Compound, Space group, System, Theory, Remark, Result
4H-SiC, -, "substitutional boron impurity at the silicon site next to a substitutional nitrogen impurity at the carbon site, minimum-energy configuration at every charge state", DD-r2SCAN, not checked against measurements, "minimum principal component of the elastic dipole tensor for q = 0 (positive = expansive) -15.2 eV; intermediate principal elastic dipole component, charge 0 (sign convention: positive = expansive) -15.2 eV; elastic dipole tensor, max. principal value (q = 0, > 0 for expansion) -0.4 eV"
parallel bilayer of GaSe-type InTe in AbbA BccB stacking, -, "stacking listed bottom to top, anions in uppercase", r2SCAN+rVV10, -, d_int (distance between the layers' facing atomic planes) 3.381 Å; in-plane rigid-layer mode frequency 11.6 cm⁻¹; layer-breathing mode (LBM) frequency for rigid layers 19.5 cm⁻¹
HF-mediated Si–O bond scission in the SiO₂ model cluster SiF₃-OSi(OH)₃ in water, -, "1 extra explicit H2O, 1 M etchant, associative mechanism", DLPNO-CCSD(T)/CBS//B3LYP-D4 plus ωB97M-V/SMD solvation, "this method missed its lab check; the change with temperature is unreliable; rough, as its top isn't a saddle", log10 of the per-bond transition state theory rate in s⁻¹ at 80 °C in 1 M etchant 5.2
amorphous hydrogenated silicon with 10 at.% hydrogen content (simulated as H₁₂Si₁₀₈), -, "reaction Si-Si + CH3OH → Si-OCH3 + H-Si of one molecule with one Si-Si bond, at one 2.29 Å bond picked as typical, with the attacked Si bonded to 2 H and 2 Si, and the leaving Si to 4 Si at angles of 101°, 103° and 132° to the bond, with the molecule beside it, before it reacts", r2SCAN+rVV10, a learned potential made the glass, Si(attacked)–Si(leaving) distance 2.31 Å; distance between the attacked Si and the O of the molecule 2.61 Å; internuclear distance r from the transferred H to the O of the attacking molecule 0.97 Å; distance between the leaving-group silicon and the transferring hydrogen 3.32 Å
wurtzite GaN, #186, "substitutional manganese impurity at the gallium site next to a substitutional oxygen impurity at the nitrogen site, charge 0, spin 5/2, about Cs symmetry, nucleus: Ga with 4 N at 1.91 to 1.96 Å, 3.16 Å from the atom with the most spin, mean of 2 alike", HSE06, -, ⁶⁹Ga nuclear quadrupole coupling eQV_zz/h -9.30 MHz; EFG asymmetry parameter η 0.38; Voronoi atomic spin population ρ 0.009 electrons; s-projected spin magnetization within the atom's PAW sphere 0.002 electrons; site-projected net spin of p character (PAW sphere) 0.002 electrons; d-projected spin magnetization within the atom's PAW sphere 0.002 electrons
monoclinic ZrO₂, #14, "substitutional titanium impurity at the zirconium site next to the oxygen self-interstitial, charge -1, spin 1/2, about C1 symmetry, nucleus: Zr with 8 O at 2.07 to 2.35 Å, 2.13 Å from the atom with the most spin", DD-PBE0 on HSE06 geometries, this charge is never the stable one; the isotropic part lacks core polarization, anisotropic component (A∥ − A_iso)/2 of the ⁹¹Zr hyperfine tensor 0.36 MHz
(001)-oriented polar orthorhombic Hf₀.₅Zr₀.₅O₂ (space group Pca2_1) between short-circuited nitrogen-terminated TiN(111) electrodes, -, "8 cation planes thick, ordered alloy, rock-salt TiN strained to fit the film, abrupt single-domain model, polarization counted from cubic fluorite, with 1/2 O added for each outermost cation at its top interface", PBEsol with a finer k-mesh on r2SCAN+rVV10 geometries, not checked against measurements; an electrode reconstructed, energy of the up-polarized state relative to the down-polarized state 0.94 J/m²
2H-AlN, -, "substitutional silicon impurity at the aluminum site next to an aluminum monovacancy, net magnetization 1 μB (q = -1), 0 μB (q = -2), metastable geometry for q = -1", HSE06, -, configuration-coordinate difference ΔQ between the q = -1 and q = -2 equilibrium geometries 1.33 amu^½ Å; largest atomic displacement between the -1 and -2 charge states 0.13 Å
a bilayer of MoSiGeN4 (N-Ge-N-Mo-N-Si-N from the bottom) on WSi2N4 in AbBcBbA CbBaBbC stacking, -, "sites lettered from the bottom, anions in capitals, strained to a common lattice", HSE06-D3(BJ) on r2SCAN+rVV10 geometries, "not checked against measurements; sensitive to the layer spacing, which this method didn't relax", energy relative to AbBcBbA BaAcAaB stacking 55.51 meV per unit cell
clean Rh(111), -, "band of the C-C stretch of CH bonded to two C and Ru (the lower in wavenumber of 2 such; one mode per cell) at the reacting site after the step RuCp2 → Ru(C5H5)* + C5H5*, computational cell 1.0 nm² in area", r2SCAN+rVV10, such values missed their lab check in r2SCAN+rVV10; the product may have lower forms, ω_harm 1126 cm⁻¹; vibrational wavenumber in the harmonic approximation with hydrogen exchanged for deuterium 1069 cm⁻¹
reaction AlH3(N(CH3)3)* → AlH3* + N(CH3)3* on Mo(110) precovered with 2.3 (Cp) per nm², -, slab area 1.75 × 10⁻¹⁴ cm² per cell, harmonic transition-state theory on rev-vdW-DF2, "this method missed its lab check on clean surfaces' barriers; may be too fast, as any rise to the separated fragments isn't counted", "base-10 logarithm of the reaction probability per incident gas molecule at 300 °C, if not blocked by the layer 0.0"
amorphous Ga-Zn oxide (Ga:Zn = 2:1), -, "O atom (bonded to 3 Ga; 2.57 Å from the defect) at interstitial H (charge -1; as H on metal; nearest metals Ga at 1.6 Å, Ga at 2.0 Å, Ga at 2.5 Å, Ga at 3.1 Å and Zn at 3.4 Å)", r2SCAN, "not checked against measurements; a learned potential made the glass; usually not the lowest form at this charge; without the cell's charged background, about 0.2 eV higher per unit of positive charge; with the core hole its sign may differ", initial-state chemical shift of the O 1s binding energy from its mean in the defect-free film 0.61 eV; initial-state O 1s core-level binding energy shift relative to the same atom in the defect-free structure -0.07 eV
(101)-oriented α-cristobalite SiO₂ with a single-silanol surface concentration of 4.9 × 10¹⁴ cm⁻², -, "C atom (in CH6AlN2; bonded to 3 H and Al) of the adsorbed product of the step O-AlMe2* + N2H4 → O-AlMe(NHNH2)* + CH4 (earlier: AlMe3 monomer binds at O-H and loses Me as CH4), at a coverage of 0.61/nm²", r2SCAN ΔSCF on r2SCAN+rVV10 geometries, "its lab check passed, but had no case like this; the product may have lower forms", "E_B(C 1s) (adsorbate-free surface E_vac = 0, calibrated to one experimental line) 289.32 eV"
a-HfO₂ (6.7 OH/nm²), -, "band of the bend of OH bonded to two Hf (mixed with the symmetric Hf-O stretch of OH bonded to two Hf; the 7th highest in wavenumber of 7 such; one mode per cell) at the reacting site after the step O-HfCl3* + H2O → O-HfCl2(OH)* + HCl (earlier: HfCl4 binds at O-H and loses Cl as HCl), computational cell 1.2 nm² in area", r2SCAN+rVV10, "such values missed their lab check in r2SCAN+rVV10; one small patch, and a learned potential made the glass; the product may have lower forms", ω_harm 380 cm⁻¹
gas-phase dissociative ionization e⁻ + PhCF3 → C7H5F2⁺ (SMILES F[C](F)c1ccccc1) + F + 2 e⁻, -, parent molecule: trifluoromethylbenzene, CCSD(T)//ωB97X-D3(BJ), -, 0 K thermochemical threshold energy 12.06 eV
SiF₃ on the (100) surface of iridium, -, -, rev-vdW-DF2, -, "shortest Si-Ir distance (adsorbate Si, surface Ir) 2.34 Å; d(F–Si) in the adsorbate 1.60 Å"
aqueous oxidation of the Si-Si bond of SiH2(NH2)-SiH3 (a cluster model of silicon-rich nitride) by HO2⁻, -, "explicit solvation by 3 extra waters, 1 molar etchant, oxidation in more than one elementary step", ωB97M-V/SMD//B3LYP-D4, this method missed its lab check, "electronic energy of the entrance-channel complex relative to the separated-reactant asymptote -32.4 kJ/mol; electronic energy of the first transition state (Si-O bond formation) relative to the separated reactants -27.5 kJ/mol; electronic energy of the first intermediate relative to the separated reactants (with the bond whole) -44.3 kJ/mol; electronic energy of the second transition state relative to the separated reactants (Si-O forms and Si-O breaks) -21.0 kJ/mol; relative electronic energy of the second intermediate (adduct, separated reactants set to zero) -62.6 kJ/mol; electronic energy of the third transition state relative to the separated reactants (Si-O forms, Si-Si breaks and O-O breaks) -25.1 kJ/mol"
a-In–Ga–Zn–O with cation ratio In:Ga:Zn = 1:1:2, -, "O atom (bonded to 1 In, 1 Ga and 2 Zn at 1.82 to 2.12 Å), pristine structure from quench run 8", LAK on r2SCAN geometries, such values missed their lab check; a learned potential made the glass, ¹⁷O quadrupolar coupling constant C_Q -1.51 MHz
single As vacancy near where Al₂O₃ meets the Ga-terminated (001) face of GaAs, -, "4.7 Å deep in GaAs, measured from interface 1 (upper cation-terminated (001) face of GaAs against Al₂O₃), 4 Ga neighbours", TASK, one site in one model; shallow levels aren't counted; the defect moves or rebonds away from this site, "stable charge state q at E_F = E_V (GaAs) 1 e; favored charge state under n-type-limit conditions, E_F = E_C of GaAs -3 e"
rutile TiO₂, -, "substitutional manganese impurity at the titanium site, charge -2, spin 5/2, about D2h symmetry, nucleus: Mn with 6 O at 2.07 to 2.11 Å, part of the defect and with the most spin", PBEsol on HSE06 geometries, -, Voronoi atomic spin population ρ 4.192 electrons
"thermal ALD of CuAl2 on Al-terminated θ-CuAl2(001) from Cu(P(CH3)3)(acac), then Al(CH3)3, then H2", -, "doses: 10 Pa for 2 s then 100 Pa for 10 s then 100 Pa for 10 s, with 5 s purges, acac: acetylacetonate", a mean-field microkinetic model on r2SCAN+rVV10//rev-vdW-DF2 (worse than guessing on published processes), "this model missed its lab check; the precursor already loosens a ligand as it lands; the model has no sink for the precursor's carbon, so any that stays limits growth; saturation is unsure, as dense layers rebuild the surface; the cycles deposit an excess of the co-reactant's metal, with solid Al2O3 favoured; the co-reactant alone keeps depositing its own metal", net growth per cycle of copper at a deposition temperature of 400 °C 0.00 atoms/nm²
interphase-boundary diffusion of Mo along coincidence-matched Ru(0001)/N-terminated TiN(111), -, "16:13 heterointerface supercell, azimuthal angle 13.9°, misfit strain of 0.3% and 0.3% accommodated in TiN", r2SCAN, this method missed its lab check; an idealized interface, segregation energy referenced to the solute's lowest-energy site in bulk Ru (negative values favor segregation) -1.00 eV
reaction NiCpN* → Ni(Cp)* + N* on Al-terminated NiAl(100), -, -, rev-vdW-DF2, -, breaking Ni-N bond distance at the TS 2.13 Å; magnitude of the TS imaginary frequency with the slab atoms held fixed 48 cm⁻¹; q_Bader(ads) at the TS -4.38 e; ZPE difference between transition state and initial state -0.03 eV
Si(100)-(2×1):H (one H per dimer atom), -, "reaction Si-H* + GaEt3 → Si-Et* + GaHEt2 (ligand's swap with surface hydrogen), simulation box cross-sectional area: 1.18 nm2", r2SCAN+rVV10, "its k-points omit Γ, so the gap may be too wide", pre-reaction HOMO level of the slab relative to E_vac -5.25 eV; E_LUMO of the slab vs. vacuum (before the step) -3.56 eV; post-reaction HOMO level of the slab relative to E_vac (any gaseous by-product removed) -5.05 eV
pristine GaAs(110), -, "C atom (bonded to 3 H and C; 2.7 Å above the adsorbate-free surface's top heavy atom) of intact adsorbed AlEt3, at a coverage of 0.74/nm²", HSE06 ΔSCF on r2SCAN+rVV10 geometries, "its lab check passed, but had no case like this; partly dissociated, with a bond stretched by over 18%", "E_B(C 1s) (adsorbate-free surface E_vac = 0, calibrated to one experimental line) 289.94 eV"
the aqueous cleavage of the Ge-O bond of GeCl2(OH)-OGeH3 (a cluster model of GeO2) by HF with H3O⁺, -, "3 further explicit waters, etchant at 1 mol/L, its parts already together, associative path", ωB97M-V/C-PCM//B3LYP-D4, this method missed its lab check, "relative Gibbs energy of the pre-reactive complex (25 °C, separated reactants as zero) 31.3 kJ/mol"
scandium-doped wurtzite ZnO (12.5% of the cation sites) with 6.25% compensating cation vacancies, -, "zero stress, single Zn₃₉Sc₆O₄₈ SQS, homogeneous polarization switching via the nonpolar h-BN-like phase", PBEsol, not checked against measurements, ferroelectric switching barrier 54.6 meV per formula unit; energy difference between the reversed and initial states at fixed dopant positions 16.6 meV per formula unit
"aqueous cleavage of the Ga-O bond of Ga(OH)2(H2O)-OIn(OH)2(H2O) (a cluster model of an oxide of In, Ga, Zn or Sn, such as IGZO or ITO) by HF2⁻", -, "pathway other than the lowest located, new ligand first coordinates at the metal center, 3 additional waters treated explicitly, 1 molar etchant", ωB97M-V/SMD//B3LYP-D4, "this method missed its lab check; the metal has fewer neighbors than in many solids, so may react far more easily than its film; the metal may hold too few waters; ωB97M-V's barriers on metals are below measured ones; forms with a further bridge, which can be much lower, were left out", "ΔG‡(25 °C, largest rise from reactants or any earlier minimum) 40.0 kJ/mol"
shorted capacitor of polar (Pca21) Hf0.5Zr0.5O2 (001) on Ti-ended TiN(111) and under Au(111), -, "8 cation planes thick, ordered alloy, rock-salt TiN and fcc Au strained to fit the film, abrupt single-domain model, polarization counted from cubic fluorite, polarized away from the top interface, at the interface that the polarization points toward", r2SCAN+rVV10, not checked against measurements; the film became distorted at an interface; the film reconstructed here, "interfacial Zr–Ti contact density (Zr in the film, Ti in the electrode) 13.9 per nm²; shortest distance from a film zirconium atom to an electrode titanium atom 2.92 Å; average Zr(film)–Ti(electrode) contact distance 3.39 Å"
tungsten carbide WC, #187, substitutional hafnium impurity at the tungsten site, PBEsol on r2SCAN geometries, not checked against measurements; may not be converged with the cell's size, "defect formation energy of dissolved Hf, chemical potentials fixed by bulk Hf and bulk W 0.80 eV"
the aqueous oxidation of the Si-Si bond of SiHF2-SiH3 (a cluster model of silicon) by ClO⁻, -, "3 further explicit waters, etchant at 1 mol/L, multistep oxidation", ωB97M-V/SMD//B3LYP-D4, "this method missed its lab check; another path, with a much lower barrier, may be taken instead; a deeper minimum may come first, from which it would be higher; rough, as its top isn't a saddle; only the oxidant's O transfer was searched, and its Cl transfer may be much faster", gas-phase electronic contribution to the activation free energy at 25 °C -71.6 kJ/mol; continuum solvation contribution to the Gibbs energy of activation at 25 °C 37.8 kJ/mol; zero-point energy contribution to the Gibbs free energy of activation at 25 °C 10.0 kJ/mol; thermal enthalpy contribution to the Gibbs free energy of activation at 25 °C -2.6 kJ/mol; entropy term (-TΔS) of the free energy barrier at 25 °C 59.2 kJ/mol
"BaTiO₃/BaSnO₃ superlattice (perovskite structure, (110) orientation)", -, "2 and 2 cation planes in turn, stress-free, space group Pma2, pseudocubic axes a ≤ b", LDA, the same calculation in PBEsol on the r2SCAN+rVV10 structure missed its lab check, optical relative permittivity parallel to a 5.33; high-frequency dielectric constant along b 5.33; optical dielectric constant along the c axis 5.08